Calculations on the band of the antisymmetric Hf-Cl stretch of Cl bonded to Hf (one mode per cell) at the reacting site after the step Ge-O-H* + HfCl4 → Ge-O-HfCl3* + HCl (earlier: GeCl4 binds at O-H and loses Cl as HCl, then H2O replaces the grafted group's Cl with OH, releasing HCl (three times)) on α-cristobalite SiO2(101) surface with 4.9 single silanol groups per nm² (simulation cell of 1.6 nm²) with r²SCAN+rVV10 (remark: the product may have lower forms) yield a mean length of the bonds involved in the stretch of 2.421 Å and a bond-projected interatomic force constant in Cartesian coordinates of 8.4 eV/Å².